Formula; Space group; Method; Remark; Highest phonon wavenumber at q = 0 (without LO–TO splitting) [cm⁻¹]; experimental value
PbGa2Se2Te2; Cccm, #66; PET-OMAD-S (machine-learned potential); without LO-TO splitting; 253; -
LuRh2Ni; P4/mmm, #123; PET-OMat-S (machine-learned potential); without LO-TO splitting; 194; -
Sn3Si3C4Ge2; Cm, #8; MACE-MPA-0 (machine-learned potential); without LO-TO splitting; 692; -
MgCdCu2Te4; I-4m2; MACE-MPA-0 (machine-learned potential); without LO-TO splitting; 183; -
CsRbO2; C2/c; SevenNet-l3i5 (machine-learned potential); without LO-TO splitting; 761; -
Mg2TaO3; P-3m1; PET-OMat-S (machine-learned potential); without LO-TO splitting; 640; -
CsKOsO4; I-4, #82; MACE-MPA-0 (machine-learned potential); without LO-TO splitting; 859; -
BaCaSnBiO6; F-43m; MACE-MPA-0 (machine-learned potential); without LO-TO splitting; 692; -
rock salt niobium carbide; Fm-3m, #225; BLYP; without LO-TO splitting; 471; zone-centre TO phonon = 17 THz (zone-centre optical mode, TO and LO not distinguished)
UWN4; P4/mmm; SG4; without LO-TO splitting; 734; -
Li2LaRh; Cmcm, #63; PET-MAD-S 1.6 (machine-learned potential); without LO-TO splitting; 379; -
IrPd3Ni; Cm; MACE-MPA-0 (machine-learned potential); without LO-TO splitting; 195; -